[HSE06 + one-dimensional multiphonon theory] tetragonal GeO2, Os replacing Ge (OsGe), spin state with total moment 2 μB for defect charge 0 and 1 μB for defect charge -1 (remark: other routes probably dominate; such values missed their lab check badly, and real capture can be far faster): direct non-radiative multiphonon capture cross-section for electrons at 300 K, defect initially in charge state 0 = 2e-24 cm², direct non-radiative multiphonon capture cross-section for electrons at 150 K, defect initially in charge state 0 = 1.3e-24 cm², direct non-radiative multiphonon capture cross-section for electrons at 450 K, defect initially in charge state 0 = 4e-24 cm², direct multiphonon rate coefficient for electron capture at T = 300 K into the defect with initial charge q = 0 = 4.5e-17 cm³/s, thermal activation energy of σ_n near 300 K, electron capture at q = 0 = 0.04 eV
[HSE06 + one-dimensional multiphonon theory] hexagonal La2O3 (#164), Bi replacing La (BiLa), spin state with total moment 1 μB for defect charge +1 and 0 μB for defect charge 0 (remark: one charge is never the lowest (negative U); the host also self-traps holes; from an extrapolated curve; near or past the s-wave limit, so it only shows fast capture; such values missed their lab check badly, and real capture can be far faster): direct nonradiative multiphonon hole capture cross section at T = 300 K, initial charge state 0 = 2.6e-14 cm², direct nonradiative multiphonon hole capture cross section at T = 150 K, initial charge state 0 = 3.9e-14 cm², direct nonradiative multiphonon hole capture cross section at T = 450 K, initial charge state 0 = 1.9e-14 cm², hole capture coefficient C_p at 300 K by direct multiphonon capture, initial charge state 0 = 2e-07 cm³/s, E_a of the hole-capture cross-section σ_p(T) around 300 K (initial charge state q = 0) = -0.02 eV
[r²SCAN + one-dimensional multiphonon theory with HSE06 coupling] β-Si3N4 (#176), vacancy-Al pair (VN–AlSi), N site surrounded by 3 Si atoms averaging 1.73 Å away, m_tot(q = +2) = 0 μB, m_tot(q = +1) = 1 μB (remark: a lower electronic state was found; one charge is never the lowest (negative U); the carrier changes its orbital on the way; from an extrapolated curve; other routes probably dominate; such values missed their lab check badly, and real capture can be far faster): direct non-radiative multiphonon capture cross-section for electrons at 300 K, defect initially in charge state +2 = 3.8e-21 cm²
[r²SCAN + one-dimensional multiphonon theory with HSE06 coupling] antiferrodistortive SrTiO3, Ir replacing Ti (IrTi), spin state with total moment 2 μB for defect charge +1 and 1 μB for defect charge 0 (remark: the carrier changes its orbital on the way; depends on the cell's size; may include a distortion of the host itself; from an extrapolated curve; other routes probably dominate; such values missed their lab check badly, and real capture can be far faster): direct non-radiative multiphonon capture cross-section for electrons at 300 K, defect initially in charge state +1 = 6.3e-16 cm²
[DD-r²SCAN + one-dimensional multiphonon theory with HSE06 coupling] HfZrO4 (Pc), W on Hf's site next to interstitial H, net spin 1 μB at charge 0 and 2 μB at charge -1, in a metastable form at charge 0 (remark: such values missed their lab check badly, and real capture can be far faster): direct non-radiative multiphonon capture cross-section for electrons at 300 K, defect initially in charge state 0 = 4.9e-17 cm²
[DD-r²SCAN + one-dimensional multiphonon theory with HSE06 coupling] 4H-SiC, F-Si pair (F_i–Si_C), quasi-cubic (k) C site, total magnetic moment 1 μB for q = +2 and 0 μB for q = +1, metastable configuration for q = +1 (remark: one charge is never the lowest (negative U); the carrier changes its orbital on the way; from an extrapolated curve; such values missed their lab check badly, and real capture can be far faster): direct nonradiative multiphonon hole capture cross section at T = 300 K, initial charge state +1 = 1.1e-17 cm²
[DD-r²SCAN + one-dimensional multiphonon theory with HSE06 coupling] InGaZnO4 (#10), Zn-Mg pair (ZnGa–MgZn), ordered cation arrangement, net magnetization 1 μB (q = 0), 0 μB (q = -1) (remark: the carrier changes its orbital on the way; other routes probably dominate; such values missed their lab check badly, and real capture can be far faster): direct non-radiative multiphonon capture cross-section for electrons at 300 K, defect initially in charge state 0 = 6.2e-23 cm²
[r²SCAN + one-dimensional multiphonon theory with HSE06 coupling] GaN, Li-B pair (LiGa–BGa), M_tot = 1 μ_B at q = +1, M_tot = 0 μ_B at q = 0, metastable state at q = 0 (remark: the same atoms are lower as another defect; the spin is unsure; the carrier changes its orbital on the way; from an extrapolated curve; such values missed their lab check badly, and real capture can be far faster): direct nonradiative multiphonon hole capture cross section at T = 300 K, initial charge state 0 = 2.8e-15 cm²
[DD-r²SCAN + one-dimensional multiphonon theory with HSE06 coupling] Si2N2O (#36), Co replacing Si (CoSi), spin state with total moment 6 μB for defect charge +1 and 5 μB for defect charge 0 (remark: from an extrapolated curve; near or past the s-wave limit, so it only shows fast capture; such values missed their lab check badly, and real capture can be far faster): direct nonradiative multiphonon hole capture cross section at T = 300 K, initial charge state 0 = 5.6e-14 cm²
[r²SCAN + one-dimensional multiphonon theory with HSE06 coupling] alpha-quartz SiO2, H-C pair (H_i–C_Si), M_tot = 0 μ_B at q = +1, M_tot = 1 μ_B at q = 0, metastable state at q = 0 (remark: one charge is never the lowest (negative U); one vibration describes it poorly; from an extrapolated curve; other routes probably dominate; such values missed their lab check badly, and real capture can be far faster): direct non-radiative multiphonon capture cross-section for electrons at 300 K, defect initially in charge state +1 = 4.2e-14 cm²
[r²SCAN + one-dimensional multiphonon theory with HSE06 coupling] ZnSe, Pb replacing Zn (PbZn), spin state with total moment 1 μB for defect charge +1 and 0 μB for defect charge 0 (remark: other routes probably dominate; such values missed their lab check badly, and real capture can be far faster): direct nonradiative multiphonon hole capture cross section at T = 300 K, initial charge state 0 = 2.8e-19 cm²
[DD-r²SCAN + one-dimensional multiphonon theory with HSE06 coupling] GaAs, Sn replacing As (SnAs), spin state with total moment 1 μB for defect charge 0 and 0 μB for defect charge -1 (remark: from an extrapolated curve; near or past the s-wave limit, so it only shows fast capture; such values missed their lab check badly, and real capture can be far faster): direct nonradiative multiphonon hole capture cross section at T = 300 K, initial charge state -1 = 3.7e-14 cm²